Computed values

## Cd₃BiClI₂ (Pm)
MACE-MPA-0 (machine-learned potential) results
remark: doubtful: it relaxed to a cell whose proportions differ from the given one's by over 8%
lowest optical phonon frequency at Γ (imaginary shown as negative): 15.32 cm^-1

## ordered In₀.₂Al₀.₈P₀.₄Sb₀.₆ (R3m), pressure: 4 GPa
r²SCAN results
lattice parameter along the a axis: 4.149 angstrom
density: 4.266 g/cm3
mean nearest-neighbor separation: 2.465 angstrom
mean distance between the aluminum site and the 4 closest atoms: 2.533 angstrom